Simulation summary

1. B1 lithium chloride: GGA-PBE lattice parameter a 5.150 Å, ρ 2.062 g cm⁻³, nearest-neighbor distance averaged over all atoms 2.575 Å, mean interatomic distance between lithium and its 6 nearest neighbouring atoms 2.575 Å; vs experiment: a = 5.15 Å (rock salt), density 2.068 g/cm³ (rock-salt, 298 K)
2. Ga6P5As in Pm, no. 6: GGA-PBEsol lattice parameter a 6.701 Å, cell length b 3.873 Å, c 9.479 Å, conventional unit-cell parameter β 90.03 degrees